Y2Li2SiS6 (space group Cc) was studied in hybrid DFT (HSE06), where its electron effective mass equals 1.08 m_e.